transition-state theory on r²SCAN+rVV10 gives one CH4 molecule in porous organosilicate glass (SiCOH) with a CH3:Si ratio of 2:3 (Si₂₇C₁₈O₄₅H₅₄ model) (at the migration bottleneck of one glass model, centred 2.66 Å from the nearest atom before gas insertion, tightest contact 2.25 Å from guest H to host H) (remark: not checked against measurements; the glass is a bond-switching model; one of the path's saddles is unconfirmed, so the barrier may be too low; uncertain by an order of magnitude or more; a real film may be far more permeable) a log10 permeability coefficient (mol m⁻¹ s⁻¹ Pa⁻¹) for that cell at 25 °C, dilute gas of -11.6, a log10 permeability coefficient (mol m⁻¹ s⁻¹ Pa⁻¹) for that cell at 200 °C, dilute gas of -12.1 and a log10 permeability coefficient (mol m⁻¹ s⁻¹ Pa⁻¹) for that cell at 400 °C, dilute gas of -12.3.